First-principles data

Pb2ReO5 (P2/c) | DFT (r2SCAN) | absolute local spin moment on Re including SOC: 0.31 μB
MgRuPt6 (C2/m) | DFT (r2SCAN) | absolute local spin moment on Ru including SOC: 1.49 μB | absolute local spin moment on Pt including SOC: 0.14 μB | total spin magnetic moment with spin-orbit coupling: 2.31 μB per formula unit
Cs3TlCo2Br8 (P-3m1) | r²SCAN+U+rVV10 | absolute local spin moment on Co including SOC: 2.57 μB
Ba2LaPuO6 (P21/c) | r²SCAN+U | absolute local spin moment on Pu including SOC: 2.61 μB
Na2MgPaS4 (P2/m) | DFT (r2SCAN) | absolute local spin moment on Pa including SOC: 0.67 μB
CaPuCl6 (R-3) | r²SCAN+U | absolute local spin moment on Pu including SOC: 3.69 μB | total spin magnetic moment with spin-orbit coupling: 3.84 μB per formula unit
Tl3CdPu2S6 (C2/m) | r²SCAN+rVV10 | absolute local spin moment on Pu including SOC: 4.18 μB
BaPtPuS3 (Cmcm) | DFT (r2SCAN) | absolute local spin moment on Pu including SOC: 4.10 μB
Ac2ReO6 (P21/c) | DFT (r2SCAN) | absolute local spin moment on Re including SOC: 0.38 μB
Li2NiSn3O8 (R-3m) | r²SCAN+U | absolute local spin moment on Ni including SOC: 1.69 μB
PbCo3(P2O7)2 (P21/c) | r²SCAN+U | absolute local spin moment on Co including SOC: 2.64 μB
RaGdSi4N7 (P63mc) | DFT (r2SCAN) | absolute local spin moment on Gd including SOC: 6.84 μB | total spin magnetic moment with spin-orbit coupling: 6.97 μB per formula unit
TlEuW2O8 (C2/c) | DFT (r2SCAN) | absolute local spin moment on Eu including SOC: 5.92 μB | total spin magnetic moment with spin-orbit coupling: 5.98 μB per formula unit
Ni2Cu3Au2 (C2/m) | DFT (r2SCAN) | absolute local spin moment on Ni including SOC: 0.47 μB
KUI6 (C2/m) | r²SCAN+rVV10 | absolute local spin moment on U including SOC: 1.29 μB
CuHg2NiF8 (P-1) | r²SCAN+U | absolute local spin moment on Cu including SOC: 0.75 μB | absolute local spin moment on Ni including SOC: 1.73 μB
TlBe2VF8 (R-3) | r²SCAN+U | absolute local spin moment on V including SOC: 1.55 μB | total spin magnetic moment with spin-orbit coupling: 2.00 μB per formula unit
Cu2UI8 (C2/m) | r²SCAN+rVV10 | absolute local spin moment on U including SOC: 1.97 μB
SrLaCuSbO6 (Pc) | DFT (r2SCAN) | absolute local spin moment on Cu including SOC: 0.67 μB
ordered Ta0.5Nb1.5S3 (P6322) | DFT (r2SCAN) | absolute local spin moment on Ta including SOC: 0.84 μB
PaGeSe3 (Pmc21) | r²SCAN+rVV10 | absolute local spin moment on Pa including SOC: 0.65 μB
TlSr2YCu2O7 (P4/mmm) | r²SCAN+U | absolute local spin moment on Cu including SOC: 0.59 μB
Fr3CoO3 (P21/m) | r²SCAN+U+rVV10 | absolute local spin moment on Co including SOC: 2.65 μB | absolute local spin moment on O including SOC: 0.32 μB
Ti4VIr3 (Pmmm) | DFT (r2SCAN) | absolute local spin moment on V including SOC: 0.59 μB | total spin magnetic moment with spin-orbit coupling: 0.44 μB per formula unit